Simulation summary

When amorphous Hf0.7B0.3O1.59N0.18 on GaN is calculated with r2SCAN (remark: a learned potential made the glass), the density of the dielectric is 7.428 g/cm³ and the electronic contribution to the insulator's dielectric constant is 3.824. When SrRuO₃ (010) covered by SrHfO₃ (010) is calculated with r2SCAN+rVV10 (remark: an idealized interface; this method failed its lab check), the clamped-ion inverse interface capacitance is -0.2 m²/F and the ΔEOT in the optical (ion-clamped) limit is -0.1 Å. When Pd₂Si (0001) on a BP (111)B substrate is calculated with r2SCAN+rVV10 with HSE06 band edges (remark: this method failed a lab check: a barrier's change between two metals on one substrate), the φ_Bn is 1.55 eV and the φ_Bp is 0.40 eV. When 4H-SiC with a Si₀.₆Hf₀.₄O₂ overlayer is calculated with r2SCAN with hybrid band edges (remark: a learned potential made the glass), the valence-band offset ΔE_v (barrier for holes from the semiconductor into the insulator) is 2.789 eV. We ran r2SCAN+rVV10 on a Pd (111)/YTaO₄ (1̄11) (M′-fergusonite structure) stack (remark: this method failed a lab check: a work of adhesion's change between two substrates) and found that its W_sep is 1.11 J/m2, its W_adh (upper limit 2 × metal surface energy) is 1.11 J/m2 and its contact angle (CA) is 114 °. When TaB₂ (101̄1) on a CuGaSe₂ (101) substrate is calculated with r2SCAN+rVV10 with HSE06 band edges (remark: this method failed a lab check: a barrier's change between two metals on one substrate), the φ_Bn is 0.49 eV and the φ_Bp is 0.88 eV. We ran r2SCAN+rVV10 with HSE06 band edges on K(110) on LaOCl(001) (matlockite structure) and found that its φ_Bn is 0.36 eV. When the NiTe₂–single-layer MoTe₂ interface is calculated with r2SCAN+rVV10 with HSE06 band edges (remark: this method failed a lab check: a barrier's change between two contacts, against spectra), the φ_Bn is 0.725 eV and the φ_Bp is 0.65 eV. When Pd(111) on PbO(001) (litharge structure) is calculated with r2SCAN+rVV10 with HSE06 band edges, the φ_Bn is 0.97 eV. Measurements on Pd on PbO find a Schottky barrier for electrons of 0.96 eV (300 K). When Al (111) covered by BaF₂ (111) is calculated with r2SCAN+rVV10 (remark: this method missed its lab check), the out-of-plane electronic dielectric constant of the film is 2.30. When a film of CuGaSe₂ (103) on CuInS₂ (103), coincidence cell 3 is calculated with r2SCAN+rVV10 (remark: not checked against measurements), the hole barrier from the film into the substrate is 0.15 eV and the electron barrier from the substrate into the film is 0.37 eV. We ran r2SCAN+rVV10 on Fd-3m TiW(100) [bcc (100)] on Fm-3m HfN(100) and found that its W_sep is 5.04 J/m2, its shortest interatomic distance across the interface is 2.14 Å and its Φ(film) − Φ(substrate) is 1.63 eV.